DFT results

## calcium magnesium silicide (CaMgSi) (space group #216)
PBEsol+D3 results
remark: doubtful
hole mass (harmonic mean over directions): 1.134 m_e

## CsRb3TeHI (space group Imm2)
r2SCAN results
remark: doubtful
hole mass (harmonic mean over directions): 1.633 m_e

## C2 Ca1 Cd1 N4 (space group #166), (1+1) SL
r2SCAN results
hole mass (harmonic mean over directions): 0.908 m_e

## Fr1 I4 Na3 (space group #65)
TASK results
remark: doubtful
hole mass (harmonic mean over directions): 1.255 m_e

## Be1 Ga2 Se1 Te3 (space group #1)
PBEsol+D3 results
hole mass (harmonic mean over directions): 0.241 m_e

## Ag4Br3Cl (space group Amm2)
PBEsol results
hole mass (harmonic mean over directions): 0.483 m_e
highest zone-centre vibration of the computed cell: 190.6 cm⁻¹
energy of mixing from AgCl and AgBr in the P42/mnm structure: 1.547 meV/atom

## Cu1 K1 Te1 (space group #63)
r2SCAN results
hole mass (harmonic mean over directions): 0.791 m_e

## Ag1 Ca1 Cl3 (space group #162)
r2SCAN results
remark: doubtful
hole mass (harmonic mean over directions): 1.405 m_e